Q: What does HSE06 with spin–orbit coupling give for the In₀.₆₈₇₅Ga₀.₃₁₂₅As₀.₈₁₂₅P₀.₁₈₇₅/In₀.₃₁₂₅Al₀.₆₈₇₅As₀.₈₇₅P₀.₁₂₅ heterojunction on a (001) InP substrate?
A: The valence-band offset (first layer minus the second layer) is 0.259 eV and the theoretical energy gap of the first layer is 0.660 eV.

Task: estimate the r²SCAN+rVV10 result for bilayer Mn₂Ga₂S₅.
Answer: k_n 44.1 GPa/nm, in-plane interlayer spring constant per unit area (k_∥) 12.3 GPa/nm and interlayer gap between outermost atomic planes 3.17 Å